| Compound | Space group | Case | Functional | Remark | Energy relative to the C2 order with 100% unlike pairs [meV/atom] |
|---|---|---|---|---|---|
| La1 O7 Si2 Y1 | C2/m | C2 configuration, 67% heteroatomic pairs | AM05 | doubtful: it includes the strain energy of another functional's geometry | 1.298 |
| S1 Se1 Sn2 Te2 | P2 | - | DFT (PBEsol) | - | -3.829 |
| Ge2 In1 O7 Sc1 | C2/m | C2 configuration, 67% heteroatomic pairs | DFT-LDA | doubtful: it includes the strain energy of another functional's geometry | -3.103 |
| In2AlGaS4 | P1 | - | DFT (PBEsol) | - | -0.635 |
| Al1 Ga1 K2 Se4 | C2 | C2 configuration, 33% heteroatomic pairs | r2SCAN meta-GGA | - | -1.283 |
| Ag1 Al1 Se2 Si1 Te2 | C2 | C2 configuration, 33% heteroatomic pairs | DFT-LDA | doubtful: it includes the strain energy of another functional's geometry | 36.70 |